{"formula": "CaPd4Ag", "sg": "F-43m", "xc": "DFT (r2SCAN)", "remark": "metallic, and in good metals electrons carry most of the heat", "Pugh ratio (K/G)": 2.59, "P-wave velocity VP [km s⁻¹]": 4.50, "shear-wave speed cs [km s⁻¹]": 2.27, "average speed of sound [km s⁻¹]": 2.55, "Debye temperature TD [K]": 292, "κ_min [W/mK]": 0.74}
{"formula": "antiperovskite SnSr₃O", "sg": "Pm3̄m, no. 221", "xc": "r2SCAN+rVV10", "Pugh ratio (K/G)": 1.22, "P-wave velocity VP [km s⁻¹]": 4.65, "shear-wave speed cs [km s⁻¹]": 2.91, "average speed of sound [km s⁻¹]": 3.20, "Debye temperature TD [K]": 319, "κ_min [W/mK]": 0.65}
{"formula": "rhombohedral Au₄MgSc₃", "sg": "R3̄m, no. 166", "xc": "DFT (r2SCAN)", "remark": "metallic, and in good metals electrons carry most of the heat", "Pugh ratio (K/G)": 2.60, "P-wave velocity VP [km s⁻¹]": 3.94, "shear-wave speed cs [km s⁻¹]": 1.99, "average speed of sound [km s⁻¹]": 2.23, "Debye temperature TD [K]": 249, "κ_min [W/mK]": 0.62}
{"formula": "orthorhombic Sn₂RhNi", "sg": "Pnnm, no. 58", "xc": "DFT (r2SCAN)", "remark": "metallic, and in good metals electrons carry most of the heat", "Pugh ratio (K/G)": 2.80, "P-wave velocity VP [km s⁻¹]": 4.69, "shear-wave speed cs [km s⁻¹]": 2.31, "average speed of sound [km s⁻¹]": 2.59, "Debye temperature TD [K]": 293, "κ_min [W/mK]": 0.75}
{"formula": "3R-MoSeS", "xc": "r2SCAN+rVV10", "Pugh ratio (K/G)": 1.44, "P-wave velocity VP [km s⁻¹]": 4.19, "shear-wave speed cs [km s⁻¹]": 2.52, "average speed of sound [km s⁻¹]": 2.79, "Debye temperature TD [K]": 310, "κ_min [W/mK]": 0.72}
{"formula": "tetragonal HgCuAgGeTe₄", "sg": "I4̄, no. 82", "xc": "r2SCAN+rVV10", "Pugh ratio (K/G)": 2.90, "P-wave velocity VP [km s⁻¹]": 3.33, "shear-wave speed cs [km s⁻¹]": 1.62, "average speed of sound [km s⁻¹]": 1.82, "Debye temperature TD [K]": 175, "κ_min [W/mK]": 0.38}
{"formula": "orthorhombic ReP₄", "sg": "Pbca, no. 61", "xc": "DFT (r2SCAN)", "Pugh ratio (K/G)": 1.30, "P-wave velocity VP [km s⁻¹]": 7.14, "shear-wave speed cs [km s⁻¹]": 4.40, "average speed of sound [km s⁻¹]": 4.85, "Debye temperature TD [K]": 576, "κ_min [W/mK]": 1.4}
{"formula": "VPt2Au", "sg": "P4/mmm", "xc": "DFT (r2SCAN)", "remark": "metallic, and in good metals electrons carry most of the heat", "Pugh ratio (K/G)": 3.08, "P-wave velocity VP [km s⁻¹]": 4.04, "shear-wave speed cs [km s⁻¹]": 1.92, "average speed of sound [km s⁻¹]": 2.16, "Debye temperature TD [K]": 259, "κ_min [W/mK]": 0.71}
{"formula": "orthorhombic InZn₅Sc₆", "sg": "Immm, no. 71", "xc": "DFT (r2SCAN)", "remark": "metallic, and in good metals electrons carry most of the heat", "Pugh ratio (K/G)": 1.67, "P-wave velocity VP [km s⁻¹]": 5.30, "shear-wave speed cs [km s⁻¹]": 3.06, "average speed of sound [km s⁻¹]": 3.39, "Debye temperature TD [K]": 378, "κ_min [W/mK]": 0.89}
{"formula": "monoclinic SnSc₂Te₄", "sg": "C2/m, no. 12", "xc": "r2SCAN+rVV10", "Pugh ratio (K/G)": 1.87, "P-wave velocity VP [km s⁻¹]": 3.55, "shear-wave speed cs [km s⁻¹]": 1.98, "average speed of sound [km s⁻¹]": 2.21, "Debye temperature TD [K]": 207, "κ_min [W/mK]": 0.42}
{"formula": "hexagonal GaV₄SiC₂", "sg": "P6̄m2, no. 187", "xc": "DFT (r2SCAN)", "remark": "metallic, and in good metals electrons carry most of the heat", "Pugh ratio (K/G)": 1.55, "P-wave velocity VP [km s⁻¹]": 8.00, "shear-wave speed cs [km s⁻¹]": 4.71, "average speed of sound [km s⁻¹]": 5.22, "Debye temperature TD [K]": 689, "κ_min [W/mK]": 1.9}
{"formula": "hexagonal PtSrSb", "sg": "P6₃/mmc, no. 194", "xc": "r2SCAN+rVV10", "remark": "metallic, and in good metals electrons carry most of the heat", "Pugh ratio (K/G)": 2.64, "P-wave velocity VP [km s⁻¹]": 3.57, "shear-wave speed cs [km s⁻¹]": 1.79, "average speed of sound [km s⁻¹]": 2.01, "Debye temperature TD [K]": 200, "κ_min [W/mK]": 0.45}
{"formula": "orthorhombic RhCuCa₂N₂", "sg": "Pmmm, no. 47", "xc": "DFT (r2SCAN)", "remark": "metallic, and in good metals electrons carry most of the heat", "Pugh ratio (K/G)": 2.08, "P-wave velocity VP [km s⁻¹]": 6.10, "shear-wave speed cs [km s⁻¹]": 3.30, "average speed of sound [km s⁻¹]": 3.69, "Debye temperature TD [K]": 438, "κ_min [W/mK]": 1.1}
{"formula": "ThCr2Si2-type Co₂PrSi₂", "xc": "DFT (r2SCAN)", "remark": "metallic, and in good metals electrons carry most of the heat", "Pugh ratio (K/G)": 1.43, "P-wave velocity VP [km s⁻¹]": 5.99, "shear-wave speed cs [km s⁻¹]": 3.60, "average speed of sound [km s⁻¹]": 3.99, "Debye temperature TD [K]": 474, "κ_min [W/mK]": 1.2}
{"formula": "orthorhombic AlMg₅Sc₂", "sg": "Amm2, no. 38", "xc": "DFT (r2SCAN)", "remark": "metallic, and in good metals electrons carry most of the heat", "Pugh ratio (K/G)": 1.84, "P-wave velocity VP [km s⁻¹]": 6.24, "shear-wave speed cs [km s⁻¹]": 3.51, "average speed of sound [km s⁻¹]": 3.90, "Debye temperature TD [K]": 417, "κ_min [W/mK]": 0.95}
{"formula": "orthorhombic Al₃Ag₂", "sg": "Immm, no. 71", "xc": "DFT (r2SCAN)", "remark": "metallic, and in good metals electrons carry most of the heat", "Pugh ratio (K/G)": 3.50, "P-wave velocity VP [km s⁻¹]": 4.80, "shear-wave speed cs [km s⁻¹]": 2.18, "average speed of sound [km s⁻¹]": 2.46, "Debye temperature TD [K]": 288, "κ_min [W/mK]": 0.79}
{"formula": "orthorhombic V₃SiC", "sg": "Pnma, no. 62", "xc": "DFT (r2SCAN)", "remark": "metallic, and in good metals electrons carry most of the heat", "Pugh ratio (K/G)": 1.65, "P-wave velocity VP [km s⁻¹]": 8.57, "shear-wave speed cs [km s⁻¹]": 4.97, "average speed of sound [km s⁻¹]": 5.51, "Debye temperature TD [K]": 729, "κ_min [W/mK]": 2.0}
{"formula": "VP2O7", "sg": "P21", "xc": "r2SCAN+U", "Pugh ratio (K/G)": 1.69, "P-wave velocity VP [km s⁻¹]": 6.53, "shear-wave speed cs [km s⁻¹]": 3.75, "average speed of sound [km s⁻¹]": 4.17, "Debye temperature TD [K]": 533, "κ_min [W/mK]": 1.4}
{"formula": "TlHP2O7", "sg": "P21/c", "xc": "DFT (r2SCAN)", "Pugh ratio (K/G)": 2.35, "P-wave velocity VP [km s⁻¹]": 4.44, "shear-wave speed cs [km s⁻¹]": 2.32, "average speed of sound [km s⁻¹]": 2.59, "Debye temperature TD [K]": 329, "κ_min [W/mK]": 0.92}
{"formula": "monoclinic La₂CaF₈", "sg": "C2/m, no. 12", "xc": "DFT (r2SCAN)", "Pugh ratio (K/G)": 2.19, "P-wave velocity VP [km s⁻¹]": 5.17, "shear-wave speed cs [km s⁻¹]": 2.76, "average speed of sound [km s⁻¹]": 3.08, "Debye temperature TD [K]": 386, "κ_min [W/mK]": 1.1}
{"formula": "orthorhombic Zr₃HfN", "sg": "Pmn2₁, no. 31", "xc": "DFT (r2SCAN)", "remark": "metallic, and in good metals electrons carry most of the heat", "Pugh ratio (K/G)": 1.96, "P-wave velocity VP [km s⁻¹]": 5.12, "shear-wave speed cs [km s⁻¹]": 2.82, "average speed of sound [km s⁻¹]": 3.14, "Debye temperature TD [K]": 350, "κ_min [W/mK]": 0.84}
{"formula": "tetragonal CoCrBaP₂", "sg": "I4̄m2, no. 119", "xc": "DFT (r2SCAN)", "remark": "metallic, and in good metals electrons carry most of the heat", "Pugh ratio (K/G)": 1.48, "P-wave velocity VP [km s⁻¹]": 4.77, "shear-wave speed cs [km s⁻¹]": 2.84, "average speed of sound [km s⁻¹]": 3.15, "Debye temperature TD [K]": 350, "κ_min [W/mK]": 0.81}
{"formula": "monoclinic C₉H₄FeN₂O₄", "sg": "P2₁/c, no. 14", "xc": "r2SCAN+rVV10", "Pugh ratio (K/G)": 2.66, "P-wave velocity VP [km s⁻¹]": 4.87, "shear-wave speed cs [km s⁻¹]": 2.44, "average speed of sound [km s⁻¹]": 2.73, "Debye temperature TD [K]": 382, "κ_min [W/mK]": 1.2}
{"formula": "K2SrV4O12", "sg": "P4/nbm", "xc": "DFT (r2SCAN)", "Pugh ratio (K/G)": 1.78, "P-wave velocity VP [km s⁻¹]": 5.08, "shear-wave speed cs [km s⁻¹]": 2.88, "average speed of sound [km s⁻¹]": 3.20, "Debye temperature TD [K]": 373, "κ_min [W/mK]": 0.92}
{"formula": "monoclinic WAlO₄", "sg": "C2/m, no. 12", "xc": "r2SCAN+U", "Pugh ratio (K/G)": 1.73, "P-wave velocity VP [km s⁻¹]": 7.82, "shear-wave speed cs [km s⁻¹]": 4.47, "average speed of sound [km s⁻¹]": 4.97, "Debye temperature TD [K]": 688, "κ_min [W/mK]": 2.0}
{"formula": "Sc4BiP2", "sg": "Cmcm", "xc": "DFT (r2SCAN)", "remark": "metallic, and in good metals electrons carry most of the heat", "Pugh ratio (K/G)": 1.83, "P-wave velocity VP [km s⁻¹]": 5.42, "shear-wave speed cs [km s⁻¹]": 3.04, "average speed of sound [km s⁻¹]": 3.39, "Debye temperature TD [K]": 361, "κ_min [W/mK]": 0.82}
{"formula": "Sc2ZnGa3", "sg": "Fmmm", "xc": "DFT (r2SCAN)", "remark": "metallic, and in good metals electrons carry most of the heat", "Pugh ratio (K/G)": 1.37, "P-wave velocity VP [km s⁻¹]": 5.57, "shear-wave speed cs [km s⁻¹]": 3.39, "average speed of sound [km s⁻¹]": 3.75, "Debye temperature TD [K]": 431, "κ_min [W/mK]": 1.0}
{"formula": "monoclinic LaCa₅N₄", "sg": "C2/m, no. 12", "xc": "DFT (r2SCAN)", "remark": "metallic, and in good metals electrons carry most of the heat", "Pugh ratio (K/G)": 1.66, "P-wave velocity VP [km s⁻¹]": 5.81, "shear-wave speed cs [km s⁻¹]": 3.36, "average speed of sound [km s⁻¹]": 3.73, "Debye temperature TD [K]": 405, "κ_min [W/mK]": 0.93}
{"formula": "triclinic NbSe₂Cl₂", "sg": "P1̄, no. 2", "xc": "r2SCAN+rVV10", "Pugh ratio (K/G)": 1.73, "P-wave velocity VP [km s⁻¹]": 3.44, "shear-wave speed cs [km s⁻¹]": 1.96, "average speed of sound [km s⁻¹]": 2.18, "Debye temperature TD [K]": 226, "κ_min [W/mK]": 0.50}
{"formula": "rhombohedral Pt₃Ir₂", "sg": "R3̄m, no. 166", "xc": "DFT (r2SCAN)", "remark": "metallic, and in good metals electrons carry most of the heat", "Pugh ratio (K/G)": 2.96, "P-wave velocity VP [km s⁻¹]": 4.53, "shear-wave speed cs [km s⁻¹]": 2.19, "average speed of sound [km s⁻¹]": 2.46, "Debye temperature TD [K]": 298, "κ_min [W/mK]": 0.82}
{"formula": "LiYGa4", "sg": "P-6m2", "xc": "DFT (r2SCAN)", "remark": "metallic, and in good metals electrons carry most of the heat", "Pugh ratio (K/G)": 1.24, "P-wave velocity VP [km s⁻¹]": 5.02, "shear-wave speed cs [km s⁻¹]": 3.13, "average speed of sound [km s⁻¹]": 3.45, "Debye temperature TD [K]": 389, "κ_min [W/mK]": 0.90}
{"formula": "tetragonal AlMgBaSi₂", "sg": "I4̄m2, no. 119", "xc": "DFT (r2SCAN)", "remark": "metallic, and in good metals electrons carry most of the heat", "Pugh ratio (K/G)": 1.50, "P-wave velocity VP [km s⁻¹]": 5.31, "shear-wave speed cs [km s⁻¹]": 3.16, "average speed of sound [km s⁻¹]": 3.50, "Debye temperature TD [K]": 368, "κ_min [W/mK]": 0.81}